Calculated properties

| Compound | Space group | Functional | Result |
|---|---|---|---|
| Am2Br5 (americium bromide) | P21/m | r²SCAN+rVV10 | nearest neighbours (Am–Br) 2.92 Å |
| CaMnO3 (calcium manganese oxide) | Imma | r²SCAN+U | nearest neighbours (Mn–O) 1.89 Å; nearest neighbours (Ca–O) 2.30 Å |
| ErCmS3 | Cmcm | r²SCAN | nearest neighbours (Er–S) 2.64 Å; nearest neighbours (Cm–S) 2.75 Å |
| Rb5O2I | Cmcm | r²SCAN+rVV10 | nearest neighbours (Rb–O) 2.63 Å; nearest neighbours (Rb–I) 3.58 Å |
| V2Ir3Al intermetallic | P4/mmm | r²SCAN | nearest neighbours (Ir–Al) 2.59 Å; nearest neighbours (V–Ir) 2.64 Å |
| BaPt2In intermetallic | R-3m | r²SCAN | nearest neighbours (Pt–In) 2.73 Å; nearest neighbours (Ba–Pt) 3.23 Å |
| CaIr4P3 (calcium iridium phosphide) | P4/mmm | r²SCAN | nearest neighbours (Ir–P) 2.33 Å; nearest neighbours (Ca–P) 3.07 Å |
| MnCo4Ga3 | Pmmm | r²SCAN | nearest neighbours (Co–Ga) 2.43 Å; nearest neighbours (Mn–Co) 2.48 Å |
| ZrCo4P2 | P42/mnm | r²SCAN | nearest neighbours (Co–P) 2.22 Å; nearest neighbours (Zr–P) 2.71 Å |
| Cs2LaCeS4 (cesium lanthanum cerium sulfide) | P-3m1 | r²SCAN+rVV10 | nearest neighbours (Ce–S) 2.89 Å; nearest neighbours (La–S) 2.91 Å; nearest neighbours (Cs–S) 3.51 Å |
| LiAcNH | P4/nmm | r²SCAN | nearest neighbours (Li–N) 2.03 Å; nearest neighbours (Li–H) 2.06 Å; nearest neighbours (Ac–N) 2.47 Å |
| MnAlGe | Amm2 | r²SCAN | nearest neighbours (Mn–Al) 2.49 Å; nearest neighbours (Mn–Ge) 2.50 Å |
| VO5Se | C2/c | r²SCAN | nearest neighbours (Se–O) 1.64 Å; nearest neighbours (V–O) 1.80 Å |
| La6IrSb2 (lanthanum iridium antimonide) | P-62m | r²SCAN+rVV10 | nearest neighbours (La–Ir) 2.97 Å; nearest neighbours (La–Sb) 3.39 Å |
| ScMo2Al4 intermetallic | I4/mmm | r²SCAN | nearest neighbours (Al–Al) 2.59 Å; nearest neighbours (Mo–Mo) 2.65 Å; nearest neighbours (Sc–Al) 2.84 Å |
| Cu2AgGeF8 | P-1 | r²SCAN | nearest neighbours (Ge–F) 1.80 Å; nearest neighbours (Cu–F) 1.95 Å; nearest neighbours (Ag–F) 2.34 Å |
| Hf2Co3Si4 (hafnium cobalt silicide) | Pbcn | r²SCAN | nearest neighbours (Co–Si) 2.28 Å; nearest neighbours (Hf–Co) 2.66 Å |
| LaCuGe3 (lanthanum copper germanide) | P2/m | r²SCAN | nearest neighbours (Cu–Ge) 2.40 Å; nearest neighbours (Ge–Ge) 2.45 Å; nearest neighbours (La–Ge) 3.09 Å |
| HgPd3O6 (mercury palladium oxide) | Cmmm | r²SCAN | nearest neighbours (Pd–O) 1.99 Å; nearest neighbours (Hg–O) 2.35 Å |
| Pt15AlSn4 intermetallic | P4/mmm | r²SCAN | nearest neighbours (Pt–Al) 2.74 Å; nearest neighbours (Pt–Pt) 2.74 Å; nearest neighbours (Pt–Sn) 2.83 Å |
| Y2FeGe4 | Amm2 | r²SCAN | nearest neighbours (Fe–Ge) 2.32 Å; nearest neighbours (Ge–Ge) 2.59 Å; nearest neighbours (Y–Ge) 2.97 Å |
| La8FeIn2 intermetallic | C2/m | r²SCAN | nearest neighbours (La–Fe) 2.59 Å; nearest neighbours (La–La) 3.06 Å; nearest neighbours (La–In) 3.41 Å |
| Cs2H3PO8Se | P21/c | r²SCAN | nearest neighbours (H–O) 1.02 Å; nearest neighbours (P–O) 1.48 Å; nearest neighbours (Se–O) 1.63 Å; nearest neighbours (Cs–O) 3.06 Å |
| Sr2MnN3 (strontium manganese nitride) | Cmce | r²SCAN | nearest neighbours (Mn–N) 1.74 Å; nearest neighbours (Sr–N) 2.59 Å |
| Rb2CaInBr5 (rubidium calcium indium bromide) | Cmc21 | r²SCAN+rVV10 | nearest neighbours (Ca–Br) 2.82 Å; nearest neighbours (In–Br) 3.03 Å; nearest neighbours (Rb–Br) 3.32 Å |
| RbNa2Sn2I7 | Imm2 | r²SCAN+rVV10 | nearest neighbours (Sn–I) 3.02 Å; nearest neighbours (Na–I) 3.14 Å; nearest neighbours (Rb–I) 4.01 Å |
| CaCuCmO3Cl | P4/nmm | r²SCAN | nearest neighbours (Cu–O) 1.95 Å; nearest neighbours (Cm–O) 2.31 Å; nearest neighbours (Ca–O) 2.46 Å; nearest neighbours (Cu–Cl) 2.72 Å |
| Na2CoH5 (sodium cobalt hydride) | P4/mmm | r²SCAN | nearest neighbours (Co–H) 1.54 Å; nearest neighbours (Na–H) 2.41 Å |
| CaPdAl intermetallic | Pnma | r²SCAN | nearest neighbours (Pd–Al) 2.57 Å; nearest neighbours (Ca–Pd) 2.98 Å |
| La3Pt4Ga2 intermetallic | C2/m | r²SCAN | nearest neighbours (Pt–Ga) 2.58 Å; nearest neighbours (La–Pt) 2.95 Å |
| Ba6IrCu2 intermetallic | Pnnm | r²SCAN | nearest neighbours (Ba–Ir) 3.04 Å; nearest neighbours (Ba–Cu) 3.25 Å |
| Ho3Ru2Ge3 (holmium ruthenium germanide) | Cmcm | r²SCAN | nearest neighbours (Ru–Ge) 2.43 Å; nearest neighbours (Ho–Ge) 2.92 Å |